Calculated properties

| Crystal | Symmetry | Case | Theory | Result | lab value |
|---|---|---|---|---|---|
| trigonal HfPb5C3Ge3 | P3m1 | at 8 GPa | DFT (PBEsol) | density of states N(E) averaged over approximately EF ± 0.4 eV 0.418 states/eV per atom | - |
| zinc-blende aluminium arsenide | F-43m | - | PET-MAD-S 1.6 (machine-learned potential) | bulk modulus K 68 GPa | bulk modulus 74 GPa (zincblende) |
| trigonal Y3Sc2InAs6 | P3m1 | - | PET-OMAD-S (machine-learned potential) | frequency of the lowest Γ-point optical mode (negative values denote imaginary frequencies) 46.26 cm-1 | - |
| rhombohedral LiBiTi2O6 | R3 | +3% isotropic strain within the (0001) plane | DFT (PBE) | calculated minimum vertical band gap 2.796 eV | - |
| triclinic Mg2Cd2ZnHgTe6 | P1 | - | PBE+D3 | mh* (harmonic average over directions) 0.209 mₑ | - |
| Zr3GeO8 | I-42m | -1.6% biaxial strain in the (001) plane | PET-OMat-S (machine-learned potential) | strain energy 8.423 meV per atom; avg. in-plane stress (+ = tension) -7.607 GPa | - |
| orthorhombic CoNiGeSi | Pmc2_1 | uniaxial strain ∥ [001]: -1% | DFT (PBEsol) | unit-cell parameter a 3.272 Å; unit-cell parameter b 5.778 Å; cell length c 5.187 Å; calculated density 7.396 g/cc; average nearest-neighbor distance 2.280 Å; smallest first-neighbour distance of germanium 2.313 Å | - |
| rhombohedral LiPF6 (lithium hexafluorophosphate) | R-3 | +3% isotropic strain within the (0001) plane | DFT (PBEsol) | me* 0.81 mₑ | - |
| orthorhombic Ni3Cd3AlAs | Pmm2 | - | r2SCAN+rVV10 | density of states N(E) averaged over approximately EF ± 0.2 eV 0.355 states/eV per atom | - |
| Li2AgBi | F-43m | - | PET-OMat-S (machine-learned potential) | formation energy per atom -0.3 eV per atom | - |
| YIn3N4 | Cmmm | - | DFT (PBE) | volume per atom 13 A^3/atom | - |
| bcc elemental iron | Im-3m | - | DFT (PBE) | density of states N(E) averaged over approximately EF ± 0.2 eV 0.969 states/eV per atom; mean Fermi speed 3.949 10⁵ m/s; spin polarization P close to the Fermi level 45.92 %; shear modulus (VRH average) 82.32 GPa; Hill-averaged Young's modulus 215.4 GPa; c11 273.1 GPa | shear modulus 81.6 GPa (293 K, soft), Young's modulus 197 GPa (bcc), C11 228 GPa (single crystal, 298 K, adiabatic) |
| MnFeNi2 | Pmmm | -1.2% biaxial strain in the (001) plane | MEAM (force field) | strain energy 3.168 meV per atom; avg. in-plane stress (+ = tension) -3.688 GPa | - |
| orthorhombic In2Ga2P3As | Pmm2 | - | DFT (PBEsol) | longest Ga bond length in the first coordination shell 2.467 Å | - |
| orthorhombic LuSc2N3 | Immm | uniaxial strain ∥ [001]: +0.8% | WC | volume per atom 12 A^3/atom | - |
| beta-stannous sulfide | - | uniaxial strain ∥ [001]: -2.4% | mBJ | me* 0.23 mₑ | unstrained SnS (Pnma): electron mass 0.45 m_e (density-of-states, approximate) |